| formula | symmetry | method | calculated band gap [eV] |
|---|---|---|---|
| Cu6 Ga2 Zn1 | C2/m, no. 12 | DFT (r2SCAN) | 0.0 |